{"compound": "YTa3N6", "space_group": "P2_1/m", "method": "DFT (PBEsol)", "shear modulus [GPa]": 119, "Young's modulus [GPa]": 309}
{"compound": "FePd2Cu", "space_group": "P4/mmm", "method": "DFT (r2SCAN)", "density [g/cm³]": 10.20, "energy above competing phases [meV/atom]": 33, "cohesive energy [eV/atom]": 4.32, "states at Fermi level [per eV per atom]": 0.57}
{"compound": "BaPd2S4", "space_group": "P2_1/m", "method": "r²SCAN+rVV10", "net moment [μB per atom]": 0.00}
{"compound": "LuOI", "space_group": "P4/nmm", "system": "start: r²SCAN, carriers: holes", "method": "G0W0@r²SCAN", "hole mass by G0W0, in the lightest direction [mₑ]": 0.62, "hole mass by G0W0, in the heaviest direction [mₑ]": 1.64, "assured density-of-states mass of the holes by G0W0 [mₑ]": 0.81, "complexity factor of the holes by G0W0": 1.3, "assured complexity factor of the holes by G0W0": 1.1}
{"compound": "Zn(NH3)CO3", "space_group": "Pna2_1", "method": "r²SCAN+rVV10", "depth of the self-trapped electron's level [eV]": 2.70, "electron self-trapping energy [eV]": 0.23}
{"compound": "D019 ZrNi3", "space_group": "P6_3/mmc", "system": "(10-10) surface plane, spin-restricted", "method": "DFT (r2SCAN)", "surface energy [J/m²]": 2.29}
{"compound": "Zn3GaO3N", "space_group": "P3m1", "system": "(11-20) surface", "method": "DFT (r2SCAN)", "ionization potential [eV]": 5.85}
{"compound": "LuIn23Al8P32", "space_group": "P-42m", "method": "r²SCANh", "energy of formation [eV per atom]": -0.51}